Computed values

The reaction O-H* + Ru(PhEt)(Et-chd) → O-Ru(PhEt)(Et-chd·H)* (Ru(PhEt)(Et-chd) = (1-ethyl-1,4-cyclohexadiene)(ethylbenzene)ruthenium) at a full inhibitor layer of (dimethylamino)trimethylsilane (bound by SiMe3(NMe2) + H* → SiC3H9* + C2H7N; 2.8 per nm²) on amorphous SiO2 with 4.1 OH per nm² (1.45 nm² cell) was studied in r²SCAN+rVV10 (remark: not checked against measurements; a higher saddle may lie on the way; a spectator ligand has slipped on or left its metal; an unconfirmed saddle; one patch of a glass that a learned potential made; the slab has a lower form), where its apparent activation energy relative to the separated reactants equals 2.97 eV and its ΔE$_{TS}$, inhibited minus uninhibited surface, each at its best site equals 3.77 eV.